Calculated properties

| Compound | Space group | System | Theory | Result |
|---|---|---|---|---|
| BaPtPdAl2 | Cmme | - | HISS | DOS near EF (about ±0.4 eV) 0.469 states/eV per atom |
| Sc5Ir3 | P6_3/mcm | O_{i}^{×} defect, 32 atoms/cell | r2SCAN meta-GGA | DOS near EF (about ±0.4 eV) 0.706 states/eV per atom |
| NiAgCu2Al6 | P3m1 | Mn_{Ni} defect, site fraction 1/4 | GGA-PBEsol | DOS near EF (about ±0.4 eV) 0.246 states/eV per atom |
| ordered Ta0.5Nb0.5N | P3m1 | Ti_{Nb} defect (site 4 of 4), 25% Ti doping | DFT-LDA | DOS near EF (about ±0.4 eV) 0.258 states/eV per atom |
| Au8Cu4Bi | C2/m | neutral Au vacancy (site 2 of 4), 26-atom cell | HSE06 hybrid DFT | DOS near EF (about ±0.4 eV) 0.286 states/eV per atom |
| MnNi5P | P4/mmm | - | BEEF-vdW | DOS near EF (about ±0.4 eV) 0.604 states/eV per atom; spin polarization P close to the Fermi level 29.00 %; maximum local spin moment 3.464 μB |
| Ni8In2Bi | P4/mmm | Pt_{Ni} defect (site 2 of 3), site fraction 1/32 | r2SCAN meta-GGA | DOS near EF (about ±0.4 eV) 0.893 states/eV per atom |
| Zr3TiC2Sn2 | P3m1 | Vac_{Zr}^{×} defect (site 2 of 3), 32 atoms/cell | DFT-LDA | DOS near EF (about ±0.4 eV) 0.372 states/eV per atom |
| CaZn3Al | I4mm | Ni substituting for Zn (4-fold site), 1 in 15 | r2SCAN meta-GGA | DOS near EF (about ±0.4 eV) 0.419 states/eV per atom |
| Ru2FeAl | R-3m | - | r2SCAN meta-GGA | DOS near EF (about ±0.4 eV) 0.547 states/eV per atom; maximum local spin moment 3.057 μB |
| In4GaTe3Se2 | Cm | neutral Te vacancy (site 2 of 3), 30-atom cell | GGA-PBEsol | DOS near EF (about ±0.4 eV) 0.358 states/eV per atom |
| TiNbC2 | P4/mmm | Vac_{Ti}^{×} defect, 32 atoms/cell | r2SCAN meta-GGA | DOS near EF (about ±0.4 eV) 0.252 states/eV per atom |